When rhombohedral BaMgO8S2 (R-3, no. 148) is calculated with DFT (PBEsol), the enthalpy of formation is -2.2 eV atom⁻¹.
When trigonal CdI6Pb2 (P-31m, no. 162) is calculated with r²SCAN+D3(BJ) (remark: without LO-TO splitting), the highest phonon wavenumber at q = 0 (without LO–TO splitting) is 120 cm⁻¹.
When hexagonal Fe3Ni (P6_3/mmc, no. 194) is calculated with DFT (r2SCAN) (remark: not the ground state), the total magnetic moment per atom is 2.3 μ_B/atom.
We ran hybrid DFT (HSE06) on trigonal C4Nb2TaV (P3m1, no. 156) and found that its DOS within ~0.2 eV of EF is 0.512 states/eV per atom.
We ran PET-OMAD-S (machine-learned potential) on V2Ru3Zn (P4/mmm) and found that its min. optical phonon freq. at Γ (imag. as negative) is 115.2 cm⁻¹.
We ran PET-OMat-S (machine-learned potential) on orthorhombic AlAs2Ga4P3 (Imm2, no. 44) and found that its min. optical phonon freq. at Γ (imag. as negative) is 66.57 cm⁻¹, its lattice thermal conductivity (κxx + κyy + κzz)/3 at room temperature is 30.06 W/(m·K) and its κl,avg (300 K, no isotope scattering) is 30.82 W/(m·K).
When GaAl2N3 (Imm2) (at 6 GPa) is calculated with PET-MAD-S 1.6 (machine-learned potential), the lattice thermal conductivity (κxx + κyy + κzz)/3 at room temperature is 125.5 W/(m·K) and the κl,avg (300 K, no isotope scattering) is 132.8 W/(m·K).
We ran vdW-DF on HfZrCu4 (F-43m) and found that its enthalpy of formation is 0.0 eV atom⁻¹.
When tetragonal Mg2NSnY (P4/mmm, no. 123) is calculated with vdW-DF3-opt1 (remark: doubtful: it includes the strain energy of another functional's geometry), the enthalpy of formation is -0.9 eV atom⁻¹.
When monoclinic Al3As2Cd3SbSe3 (Cm, no. 8) is calculated with DFT (r2SCAN), the mean atomic volume is 27 A^3/atom.
When rhombohedral CsSbTe2 (R3m, no. 160) is calculated with hybrid DFT (HSE06), the calculated electronic band gap is 1.1 eV.
When chalcopyrite magnesium silicon arsenide (under an applied pressure of 2 GPa) is calculated with r²SCAN+D3(BJ)-ATM, the ε(0) is 11.